Formula, Symmetry, Theory, Result
Hg4As2O7, "Pnma, #62", r²SCAN, minimum arsenic–oxygen bond distance d_min 1.66 Å; minimum mercury–oxygen bond distance d_min 2.13 Å
Y2Sc4S9, P-3c1, r²SCAN + spin-orbit coupling, valence-band spin splitting Δ_v 0.00 meV; α (VB spin splitting) 0.00 eV Å; conduction band spin-splitting energy 0.00 meV; linear spin-splitting coefficient of the conduction band 0.00 eV Å